First-principles data

| formula | symmetry | system | functional | remark | result |
|---|---|---|---|---|---|
| Sn4GeS5Se5 | Cm, No. 8 | 2D form, 1 layer | r2SCAN+rVV10 | doubtful | conduction band minimum below the vacuum level 5.63 eV |
| Hf2TiTe6 | P-3m1, No. 164 | selenium-for-tellurium substitution (Se_Te) (site 1 of 3), 1 in 24 | r2SCAN+D3(BJ) | - | substitutional energy -0.82 eV |
| NbWS4 | R3m, No. 160 | neutral antisite niobium on the tungsten sublattice (Nb_W) (site 1 of 2), 36-atom cell | HSEsol+SOC | - | density of states within about 0.4 eV of the Fermi energy 0.366 states/eV per atom |
| ScHfPt4In2 | P-6m2 | W substituting for Hf, 1 in 4 | PBEsol | - | density of states within about 0.4 eV of the Fermi energy 0.496 states/eV per atom |
| LaYGa2Al2 | P-3m1, No. 164 | (11-20) surface plane, 6.4 Å film | r2SCAN | - | density of states within about 0.2 eV of the Fermi energy 0.580 states/eV per atom |
| WMo2S5Te | P3m1, No. 156 | arsenic-for-tellurium substitution (As_Te), 1 in 7 | rVV10 | doubtful: the moment doesn't fit the electron count, so bands are partly filled on this k-mesh | total magnetic moment per cell 0.550 μ_B; highest spin moment of any atom 0.035 μ_B |
| TlInF3 | I4/mmm | (100) surface, 4.3 Å film | HSEsol | - | calculated energy gap 4.50 eV |
| Ta4MoSe10 | Cm, No. 8 | neutral vacancy on the tantalum sublattice (V_Ta) (site 1 of 4), 45-atom cell, from the pure elements | rVV10 | doubtful: it relaxed to a cell whose proportions differ from the given one's by over 8% | ΔE_f 3.70 eV |
| VMoO5 | Cm, No. 8 | - | rev-vdW-DF2 | - | density of states within about 0.4 eV of the Fermi energy 0.257 states/eV per atom |
| HfZr4CN4 | Imm2, No. 44 | - | PBEsol | without LO-TO splitting | maximum zone-center phonon frequency (no LO-TO splitting) 584 cm^-1 |
| Mn3CoSi | P213 | - | PBEsol | - | density of states within about 0.4 eV of the Fermi energy 1.169 states/eV per atom; spin polarization around the Fermi energy 11.03 %; isotropic shear modulus μ (Hill approximation) 125.2 GPa; polycrystalline Young's modulus (Hill) 322.5 GPa; elastic modulus C11 413.9 GPa; elastic modulus C12 173.7 GPa |
| MnFe3Co | - | (010) surface slab, about 8 Å thick (on the ordered crystal's own axes), with Pt for the outermost Mn | HISS | - | calculated energy gap 0.00 eV |
| Zn4SSe2Te | R3m, No. 160 | (11-20) surface plane, 4.0 Å film | r2SCAN | - | calculated E_g^dir 3.015 eV |
| Mg6Ir2Ag | P-3m1, No. 164 | aluminum-for-magnesium substitution (Al_Mg) (next to 4 Ir and 10 Mg), 1 in 24 | r2SCAN+SOC | - | density of states within about 0.4 eV of the Fermi energy 0.380 states/eV per atom |
| AuGaSe2 | Pna2_1, No. 33 | (010) surface plane, 12.8 Å film | r2SCAN | - | conduction band minimum below the vacuum level 3.77 eV |
| Co2PdSi2 | P4/mbm, No. 127 | germanium-for-silicon substitution (Ge_Si), 1 in 12 | r2SCAN | - | substitutional energy 0.93 eV |
| TaNb2Mo3 | Cmmm, No. 65 | - | r2SCAN+rVV10 | - | heat of formation -0.09 eV/atom |
| RhPO5 | C2/c, No. 15 | neutral vacancy on the oxygen sublattice (V_O) (site 1 of 3), 28-atom cell, from the pure elements | PBEsol | doubtful | ΔE_f 1.16 eV |
| ZrTiTa2N4 | Pmm2, No. 25 | lead-for-titanium substitution (Pb_Ti), 1 in 4 | r2SCAN+SOC | - | density of states within about 0.4 eV of the Fermi energy 0.352 states/eV per atom |
| In2Ga2Al3N7 | R3m, No. 160 | neutral vacancy on the indium sublattice (V_In) (site 1 of 2), 42-atom cell | r2SCAN | - | average outward displacement of the defect's nearest neighbors 0.032 Å; maximum change in position of a host atom 0.188 Å |
| Mg2Rh5CoB2 | P4/mbm, No. 127 | - | r2SCAN | - | density of states within about 0.4 eV of the Fermi energy 0.404 states/eV per atom; spin polarization around the Fermi energy -22.67 %; highest spin moment of any atom 2.324 μ_B |
| Zr2InAl | I-4m2, No. 119 | - | PET-OMat-S (machine-learned potential) | - | lowest optical phonon frequency at Γ (imaginary shown as negative) 107.8 cm^-1 |
| W2SeTe3 | Pmc21 | - | HSE06 | - | calculated E_g^dir 1.328 eV |
| Rb6Tl3AsP2 | C2, No. 5 | - | MACE-MPA-0+D3(BJ) (machine-learned potential) | - | heat of formation -0.22 eV/atom |